Calculated properties

At the HSE06 level, Ti_i in GaN (spin-polarized, total moment 1 μB at charge state +3 and 2 μB at charge state +2) shows a ΔQ (+3/+2) of 7.07 amu^½ Å and a maximum displacement of any atom between the q = +3 and q = +2 geometries of 0.71 Å.

At the PBEsol ΔSCF on r2SCAN+rVV10 geometries level, a Si atom (in C4H12NO3Si; bonded to N and 2 C, and to O of the surface) of the adsorbed product of the step O-SiMe2(NMe2)* + O3 → O-SiMe(NMe2)(CH2-OOOH)* (earlier: SiMe2(NMe2)2 binds at O-H and loses NMe2 as HNMe2) on α-cristobalite SiO2(101) surface with 4.9 single silanol groups per nm² (at a coverage of 0.61/nm²) (remark: not checked against measurements; the product may have lower forms) shows a Si 2p3/2 core-level shift relative to Si bonded to 2 N and 2 C in gas-phase SiMe2(NMe2)2 of 1.20 eV.

According to r2SCAN + transition-state theory with a kT/h prefactor, O vacancy near the amorphous HfO2/amorphous SiO2 interface (0.3 Å into the amorphous HfO2 from interface 1, total charge +1, reaction: H in the O vacancy → the vacancy + H on a nearby anion) (remark: one path at one site in one model; not checked against measurements) has a decadic logarithm of the forward rate constant in 1/s, corrected for zero-point energy, at 125 °C of -13.8 and a decadic logarithm of the forward rate constant in 1/s, corrected for zero-point energy, at 400 °C of -2.6.

According to B2GP-PLYP-D3(BJ)//ωB97X-D3(BJ), the gas-phase ion-pair formation e⁻ + SiMe(NMe2)3 → SiMe(NMe2)2⁺ + NMe2⁻ + e⁻ (remark: not checked against measurements) has a thermodynamic energy threshold E_thr at 0 K of 8.75 eV.

At the HSE06 on r2SCAN geometries level, a Ga atom (bonded to 4 O; 3.91 Å from the defect) at an O vacancy holding two H (charge +2; as one H on metal and a hydroxyl; the missing O was bonded to 2 Ga and 1 Zn; nearest metals Ga at 1.8 Å, Zn at 1.9 Å, Ga at 2.4 Å, In at 2.8 Å and Zn at 3.6 Å) in a-InGaZnO4 (cooling rate 270 K/ps) (remark: such values missed their lab check; a learned potential made the glass; includes a lasting rearrangement of the glass; the sign means little, as η is near 1) shows a C_Q(⁷¹Ga) of -6.7 MHz.

At the r2SCAN-D4/SMD//B3LYP-D4 level, the breaking of the Si-O bond in a cluster model of SiO2, SiF3-OSiF3, by HF with H3O⁺ participation in the aqueous phase (3 additional explicit water molecules, 1 M preassociated etchant, alternative associative pathway, not the lowest path found) (remark: this method missed its lab check) shows a maximum Gibbs energy rise from the reactants or any minimum to a later transition state at 25 °C of 41.0 kJ/mol.

At the HSE06 on r2SCAN geometries level, a Zn atom (bonded to 4 O; 3.58 Å from the defect) at interstitial H (charge +1; as a hydroxyl; nearest metals Zn at 2.3 Å, Zn at 2.4 Å, In at 2.6 Å, In at 2.6 Å and In at 2.8 Å) in a-InGaZnO (In:Ga:Zn = 3:1:2) (remark: such values missed their lab check; a learned potential made the glass) shows a C_Q(⁶⁷Zn) of -15.1 MHz.

According to transition-state theory on RPBE//r2SCAN+rVV10, the reaction PH3(g) → PH2* + H* (dissociative adsorption) at the two atoms of one dimer (bare Si and bare Si) on clean Si(001) 2×1 surface, four-dimer cell (surface cell area 1.18 nm²) (remark: r2SCAN+rVV10 missed its lab check on barriers) has a base-10 logarithm of the per-site rate (s⁻¹, per free site) of barrier crossing from the gas at 1 Torr and 600 °C of 2.3, a base-10 logarithm of the per-site rate (s⁻¹, per free site) of barrier crossing from the gas at 1 Torr and 800 °C of 2.4, a base-10 logarithm of the per-site rate (s⁻¹, per free site) of barrier crossing from the gas at 1 Torr and 1000 °C of 2.5, a log10(k/s⁻¹) from the adsorbed state at 400 °C of 8.2, a log10(k/s⁻¹) from the adsorbed state at 600 °C of 9.2 and a log10(k/s⁻¹) from the adsorbed state at 800 °C of 9.8.

According to HSE06 ΔSCF on r2SCAN geometries, a H_i-V_O pair in beta-Ga2O3 (charge +1, on the O site with 3 Ga at 1.84 to 1.94 Å, atom: O with 4 Ga at 1.92 to 2.08 Å, 2.5 Å from the defect) (remark: such values missed their lab check; the H fills the vacancy) has an O 1s core-level shift relative to the same site in the perfect crystal of 0.73 eV and a ΔEB(O 1s) relative to the perfect-crystal O site average of 0.83 eV.

At the scalar-relativistic CCSD(T) level, an isolated neutral Ni–Ag atom pair (lowest electronic state found, classical scattering, repulsive part of the potential, vs. center-of-mass energy) (remark: not checked against measurements; less sure, as one determinant describes the pair poorly) shows a σMT(E = 100 eV) of 4.17 Å².

At the rev-vdW-DF2 level, the net reaction WO2Cl2(g) + 5SiH2I2(g) = WSi2(s) + SiCl2(g) + 2SiO(g) + 10HI(g) (remark: this method missed its lab check, putting depositions too far uphill) shows a ΔE_elec of reaction of 8.52 eV, a ΔG at 200 °C with each gas at 1 bar of 3.77 eV, a ΔG at 300 °C with each gas at 1 bar of 2.89 eV and a ΔG at 400 °C with each gas at 1 bar of 2.02 eV.

According to harmonic transition-state theory on RPBE//rev-vdW-DF2, the reaction cyclo[CH2CH2CH2CH2CH2CH2CH2CH]* → cyclo[CH2CH2CH2CH2CH2CH2CHCH]* + H* on Al/Ir-terminated IrAl(110) has a 200 °C forward rate constant, log10(k/s⁻¹) of 8.3, a 300 °C forward rate constant, log10(k/s⁻¹) of 9.2, a 400 °C forward rate constant, log10(k/s⁻¹) of 9.9 and a log10 of the reverse rate constant in s⁻¹ at 300 °C, per site at unit coverages of 1.2.

According to HISS, an N dangling bond (backed by two Ga and one Al) near the interface of Al2O3 on Al0.25Ga0.75N(0001) (1.1 Å into the Al0.25Ga0.75N from interface 2, the N face, (000-1), of Al0.25Ga0.75N against Al2O3, total charge 0, reaction: N• + H2 → N-H + H) (remark: one path at one site in one model; a doubtful saddle; no saddle lies above both ends; not checked against measurements) has a barrier height for the reverse reaction of 0.52 eV.

At the r2SCAN+rVV10//rev-vdW-DF2 level, *CH2NC(CH3)NC → *CHNC(CH3)NC + *H over Ru(10-15) (remark: the same calculation in rev-vdW-DF2 missed its lab check) shows an Ea from the adsorbed reactant of 0.62 eV.

At the ωB97M-V//PBE0-D3(BJ) level, gaseous [V(NCO)4]2 (remark: a ground state's spin is unsure) shows a ΔE(BS singlet − triplet) of 0.5 kJ/mol.

According to r2SCAN molecular dynamics, the recoil ejection of P from the surface of bare GaP(110) (kick along the outward normal to the P atom, which has 3 P-Ga bonds to the surface and lies 0.01 Å below the highest atom, 1.25 nm² cell at 0 K, one trajectory after a recoil of 8.15 eV) has a ΔPE at 7.69 fs of 0.87 eV, a ΔPE at 16.18 fs of 2.70 eV, a ΔPE at 24.52 fs of 4.16 eV, a ΔPE at 36.72 fs of 5.21 eV, a ΔPE at 51.26 fs of 5.77 eV and a ΔPE at 70.74 fs of 6.03 eV.

At the rev-vdW-DF2//r2SCAN+rVV10 level, MoCl5 adsorbed on a full inhibitor layer of acetic acid (bound by AcOH + NH2* → C2H3O2* + NH3; 4.3 per nm²) on a-Si3N4 with 4.3 NH2/nm² and 4.3 NH/nm² (1.16 nm² surface unit cell) (remark: not checked against measurements; one patch of a glass that a learned potential made; the slab has a lower form) shows an adsorption energy for molecular (undissociated) adsorption, negative if favorable of -0.73 eV.

According to HISS, Se on O's site in monoclinic HfO2 (P21/c) (on the O site with 3 Hf neighbours at a mean 2.08 Å, net spin 0 μB at charge +2 and 1 μB at charge +1) (remark: it has rearranged away from the named sites; one charge is never the lowest (negative U); such values missed their lab check) has a vertical transition energy for radiative electron capture, initial charge state +2 of 1.22 eV and an E_opt (vertical), electron photoionization to the conduction band from charge +1 of 5.65 eV.

At the optB88-vdW//rev-vdW-DF2 level, Ti(NH)Br4(ad) → Ti(HBr)NBr3(ad) on TiN(100) (N/Ti-terminated) (remark: the same calculation in rev-vdW-DF2 missed its lab check; no saddle was found on the path) shows an E_max(proposed path) − E(adsorbed reactant) of 1.41 eV.

According to HSE06 (partly with r2SCAN force constants) + T-matrix and Boltzmann transport, Ca on Mg's site in MgO (Fm-3m) (neutral) (remark: the same calculation in r2SCAN missed its lab check) has a lattice thermal conductivity at 300 K for a defect concentration of 1 × 10¹⁷ cm⁻³ of 54.9 W/m·K, a lattice component of the thermal conductivity at 300 K with 1 × 10¹⁸ defects per cm³ of 54.8 W/m·K, a kL (300 K, defect conc. 1e19 cm⁻³) of 54.0 W/m·K, a κ_latt(300 K) at a defect concentration of 1×10²⁰ cm⁻³ of 48.6 W/m·K and a phonon thermal conductivity at 300 K and a defect density of 1 × 10²¹ cm⁻³ of 32.2 W/m·K.

At the TASK level, O vacancy near the amorphous Al2O3/amorphous InGaZnO4 interface (1.6 Å into the a-InGaZnO4 from interface 2) (remark: one site in one model; a metastable level in HSE06; the glass itself may hold the carrier; includes a wider rearrangement of the stack; the same calculation in HSE06 missed its lab check) shows a +1/0 trap level above the valence band edge of amorphous InGaZnO4 of 1.66 eV.

According to PBE0-D3(BJ), the gas-phase reaction GeMe4 + HF → GeMe3F + CH4 has a transition-state imaginary wavenumber (magnitude) of 855 1/cm, a r‡(F···H), breaking of 1.271 Å, a r‡(Ge···C), breaking of 2.336 Å, a d(C-H) of the forming bond in the transition state of 1.276 Å and a d(Ge-F) of the forming bond in the transition state of 2.199 Å.

According to RPBE, the coincidence interface of Si-terminated CoSi2(111) with Al-terminated α-Al2O3(0001) (commensurate 7:4 interface supercell, rotated 19.1°, Al2O3 strained 4.5%/4.5%) (remark: the same calculation in r2SCAN missed its lab check; an idealized interface; the partner is strained, as a thick film wouldn't be; its electronic or magnetic state is unsure; a thicker oxide gives another form and work of separation) has an interfacial work of separation, each face keeping its own interfacial atoms of 0.43 J/m^2.

At the a collision-limit estimate on ωB97M-V//PBE0-D3(BJ) level, the gas-phase reaction [InH2(vinyl)]2 → 2 InH2(vinyl) (remark: not checked against measurements) shows an upper bound on log10(k∞/s⁻¹) at 200 °C of 10.0, an upper bound on log10(k∞/s⁻¹) at 300 °C of 11.6 and an upper bound on log10(k∞/s⁻¹) at 400 °C of 12.8.